Calculated properties

ordered CdTe$_{0.875}$Se$_{0.125}$ in F$\bar{4}$3m, no. 216 by r²SCAN + SOC (remark: The undoped crystal's own electrons and holes change the coefficient by 10 μV/K or more up to 10¹⁸ per cm³ at 900 K, and the second set's often at heavier doping and lower temperature too. Those values hang on the gap, and on giving electrons and holes the same relaxation time. r2SCAN usually makes a gap too narrow. HSE06 gives these bands a gap of 1.12 eV) → intrinsic S at T = 600 K (DOS scattering model) -641 μV/K, intrinsic S at T = 900 K (DOS scattering model) -425 μV/K
CuAuGa2O4 in P-6m2 by DFT (r2SCAN) → highest electromechanical coupling k² in the thickness-shear mode 0.0 %, maximum effective transverse piezoelectric coefficient e$_{31}$,f 0.07 C/m2, maximum piezoelectric energy-harvesting figure of merit (FOM) 0.04 GPa